- Sr2Cu2Al3 (C2/m): r²SCAN enthalpy of formation -0.26 eV atom⁻¹
- Sc2MgAu4In (R-3m): r²SCAN n(Sc 3d) per atom summed over filled states 2.0, normalized first moment of the occupied Sc 3d projected density of states about EF -2.52 eV, n(Au 5d) per atom summed over filled states 9.7, normalized first moment of the occupied Au 5d projected density of states about EF -5.09 eV, n(In 5s) per atom summed over filled states 1.3, normalized first moment of the occupied In 5s projected density of states about EF -6.10 eV